Simulation summary

When SbNS [P21/c, No. 14] is calculated with r²SCAN+rVV10, the average Bader charge of Sb is 0.84 e, the average Bader charge of N is -0.02 e and the average Bader charge of S is -0.82 e.
When ReBe22 [Fd-3m, No. 227] is calculated with r²SCAN, the real relative permittivity (n² − k²) at 633 nm is 0.48 and the dielectric loss factor ε″ at 633 nm wavelength is 22.
We ran r²SCAN on KNaTeO4 [P21/m, No. 11] and found that its density-of-states mass of conduction electrons is 0.66 m_0, its conduction band effective density of states N_c at 300 K is 1.3e+19 per cm³, its energy difference between the first and second conduction bands is 1.32 eV, its effective mass of holes is 14 m_0, its m*_DOS,h is 20 m_0 and its 300 K effective density of valence-band states N_V is 2.2e+21 per cm³.
We ran r²SCAN on Ni6CuGa5 [Cmmm, No. 65] and found that its nickel 3d density of states at the Fermi energy per eV per nickel atom is 0.58, its copper 3d density of states at the Fermi energy per eV per copper atom is 0.12, its gallium 4s density of states at the Fermi energy per eV per gallium atom is 0.049 and its gallium 4p density of states at the Fermi energy per eV per gallium atom is 0.26.